An O atom (bonded to 1 In, 1 Ga and 1 Zn; 3.10 Å from the defect) at an O vacancy holding one H (charge +1; as H on metal; the missing O was bonded to 2 In, 1 Ga and 1 Zn; nearest metals Ga at 1.8 Å, Zn at 2.2 Å, In at 2.6 Å, In at 2.8 Å and Ga at 3.3 Å) in a-InGaZnO$_{4}$ cooled at a rate of 270 × 10¹² K/s was studied in HSE06 on r2SCAN geometries (remark: such values missed their lab check; a learned potential made the glass), where its ¹⁷O quadrupolar coupling constant C_Q equals 5.89 MHz.